[rev-vdW-DF2] H atom adsorbed on Mo(110) at a H precoverage of 10.7 nm⁻², slab area 1.12 × 10⁻¹⁴ cm² per cell: q_ads (Bader) = -0.44 e, work function shift upon adsorption = 0.00 eV, highest-frequency harmonic mode of the adsorbate = 1257 1/cm
[r²SCAN+rVV10 on rev-vdW-DF2 geometries] unmodified HfO2(-111) in the monoclinic phase, ordered monolayer of the alcohol C12H26O (R-OH → RO* + H*, R = dodecyl, H* on a surface anion), areal density 4.58 nm⁻², 2-molecule supercell (remark: this kind of calculation missed its lab check; such changes were mostly too negative; protons moved, so the layer isn't quite the equation's product): coating-induced vacuum level shift without band bending = -1.63 eV
[DFT (r2SCAN)] amorphous mixed oxide of indium, gallium and zinc in the atomic proportions 2:3:1, O atom (bonded to 1 In and 2 Ga; 2.83 Å from the defect) at an O vacancy holding one H (charge +1; as H on metal; the missing O was bonded to 1 In and 2 Ga; nearest metals Ga at 1.7 Å, In at 2.0 Å, Ga at 2.8 Å, Ga at 2.9 Å and Ga at 3.3 Å) (remark: not checked against measurements; a learned potential made the glass; without the cell's charged background, about 0.2 eV higher per unit of positive charge; with the core hole its sign may differ): initial-state O 1s core-level binding energy shift relative to the O average in the defect-free film = 0.14 eV, initial-state O 1s core-level binding energy shift relative to the same atom in the defect-free structure = -0.15 eV
[LAK on r²SCAN geometries] amorphous InGaZnO4 of low density (4.75 g/cm³), O atom (bonded to 2 In and 1 Zn at 1.92 to 2.13 Å), defect-free, quenched sample 7 (remark: such values missed their lab check; a learned potential made the glass): ¹⁷O quadrupolar coupling constant C_Q = -4.68 MHz
[HSE06 on r²SCAN geometries] Ga-Zn-O in the amorphous phase (Ga:Zn at. ratio 1:5), Zn atom (neighbours O at 1.96, 1.97, 1.98 and 2.05 Å; H at 1.84 Å; nearest metal Zn at 2.89 Å; 1.84 Å from the defect) at interstitial H (charge 0; as H on metal; nearest metals Zn at 1.8 Å, Zn at 1.8 Å, Zn at 2.7 Å, Zn at 2.9 Å and Zn at 2.9 Å) (remark: a learned potential made the glass; this form is never the stable one in HSE06): spin-up minus spin-down s-electron count in the atomic PAW sphere = -0.010 electrons, p component of the local spin magnetization in the PAW sphere = -0.001 electrons, d component of the site-projected spin magnetisation (PAW sphere) = 0.054 electrons
[transition-state theory on rev-vdW-DF2//r²SCAN+rVV10] amorphous Ta2O5 film surface with an areal OH density of 4.7/nm², reaction O-H* + MoO2Cl2 → O-MoOCl2(OH)* at a full inhibitor layer of aniline (bound by aniline + OH* → C6H6N* + H2O; 3.9 per nm²), less one molecule per cell,, 1.27 nm² supercell, gas pressure 10 Pa (remark: not checked against measurements; an unconfirmed saddle; one patch of a glass that a learned potential made; the product can fall back, so it assumes a further step that takes 1 s; the slab has a lower form; with estimated vibrations): log10 of the net rate per site in s⁻¹ at 250 °C, for this reaction in the absence of competing ones = -8.8, log10 of the net rate per site in s⁻¹ at 400 °C, for this reaction in the absence of competing ones = -10.0, log10 of the net rate per site in s⁻¹ at 550 °C, for this reaction in the absence of competing ones = -10.6
[DFT (r2SCAN)] amorphous Ga-Zn oxide (Ga:Zn = 5:1), Ga atom (neighbours O at 1.87, 1.89, 1.89 and 1.96 Å; H at 1.74 Å; nearest metal Ga at 2.87 Å; 1.74 Å from the defect) at an O vacancy holding one H (charge 0; as H on metal; the missing O was bonded to 3 Ga; nearest metals Ga at 1.6 Å, Ga at 1.8 Å, Ga at 2.3 Å, Ga at 3.4 Å and Ga at 3.5 Å) (remark: not checked against measurements; a learned potential made the glass; this method's Ga and In couplings were 30 to 70% too small in two measured radicals; the isotropic part lacks core polarization; this form is never the stable one in HSE06): Ga-69 isotropic HFCC = 207 MHz, smallest-magnitude ⁶⁹Ga A-tensor principal value = 196 MHz, intermediate-magnitude ⁶⁹Ga A-tensor principal component = 197 MHz, principal value of A(⁶⁹Ga) with the largest magnitude = 228 MHz
[hybrid DFT (HSE06)] theta-CuGa2, relaxed using the r2SCAN functional: average Fermi velocity = 14.4 ×10⁵ m/s